Computed values

DD-RSH-CAM run on ordered Hf0.5Zr0.5O2 (Cmmm), copper atom occupying a hafnium lattice site (Cu_Hf) (remark: this charge state isn't settled) finished: dNN(Cu–O) at q = -3 = 2.19 angstrom, Cu off-site displacement, q = -3 = 0.07 angstrom
HSE run on rhombohedral perovskite lanthanum aluminate, copper interstitial (Cu_i) finished: dNN(Cu–O) at q = +3 = 1.79 angstrom, dNN(Cu–O) at q = +2 = 1.88 angstrom, dNN(Cu–O) at q = +1 = 1.92 angstrom, dNN(Cu–O) at q = 0 = 2.00 angstrom